Within HSE06, AgZn (Fd$\bar{3}$m, cubic) is found to have a density of states within about 0.4 eV of the Fermi energy of 0.229 states/eV per atom.
A Sb substitutional on Fe ($\mathrm{Sb_{Fe}}$) in Al$_6$Fe (Cmcm, orthorhombic) (1 of 4 replaced) was studied in PBEsol, where its density of states within about 0.4 eV of the Fermi energy equals 0.425 states/eV per atom.
Within optB88-vdW, AlGa$_5$Mg$_6$ (Immm, orthorhombic) is found to have a density of states within about 0.4 eV of the Fermi energy of 0.347 states/eV per atom.
Within PBEsol, a neutral C interstitial in Mo7Ag (P4/mmm) (32-atom cell) is found to have a density of states within about 0.4 eV of the Fermi energy of 0.785 states/eV per atom.
Within HSE06, a neutral W-on-Se antisite (site 5 of 6) in TaW3S2Se6 (Pm) (24-atom cell) is found to have a density of states within about 0.4 eV of the Fermi energy of 0.321 states/eV per atom.
Sn$_2$TaSSe$_5$ (P3m1, trigonal) was studied in HISS, where its density of states within about 0.4 eV of the Fermi energy equals 0.193 states/eV per atom.
Within vdW-DF2, Hf$_5$Se$_6$Te$_4$ (Cm, monoclinic) is found to have a density of states within about 0.4 eV of the Fermi energy of 0.178 states/eV per atom.
A neutral Nb vacancy in TiNbRu2 (P4/mmm) (32-atom cell) was studied in r2SCAN, where its density of states within about 0.4 eV of the Fermi energy equals 0.529 states/eV per atom.